Calculated properties

CaMg2Hg2 (space group I4/mmm)
functional: LDA
remark: without LO-TO splitting
highest optical phonon frequency at Γ: 314 cm⁻¹

In2BiSbSe4 (space group P2/m)
functional: LDA
remark: without LO-TO splitting
highest optical phonon frequency at Γ: 139 cm⁻¹

AlP3 (space group R-3m)
functional: PET-MAD-S 1.6 (machine-learned potential)
remark: without LO-TO splitting
highest optical phonon frequency at Γ: 433 cm⁻¹

RbYIn2F6 (space group R3)
functional: GGA-PBEsol
remark: without LO-TO splitting
highest optical phonon frequency at Γ: 443 cm⁻¹